Simulation summary

Q: What does HSE06 give for SrNiS2 (P4/nmm)?
A: The calculated band gap is 0.3 eV.

Task: estimate the HSE06 result for Fr4Ca3H10 (I4/mmm).
Answer: calculated band gap 3.8 eV